DFT results

* GB diffusion of Ag in fcc Au, Σ9 (221)[1-10] symmetric tilt boundary: r2SCAN (remark: this method missed its lab check; may depend on the cell's width) E_m of the Ag interstitial/interstitialcy along [1-10] 0.45 eV